Computed values

Task: estimate the r²SCAN result for a (2 0 -1)-oriented surface of Ba2O(OH)2 [C2/m].
Answer: E_surf 0.34 J/m2

Q: What does r²SCAN give for the (11-23) surface of Fe6Co [R-3m]?
A: The E_surf is 2.74 J/m2.

Q: What does r²SCAN give for a (1 1 -1)-oriented surface of Be2Ge2As3P [C2]?
A: The E_surf is 0.96 J/m2.

Q: What does r²SCAN give for a (1 1 0)-oriented surface of MnCoSi2 [P2_1]?
A: The E_surf is 1.86 J/m2.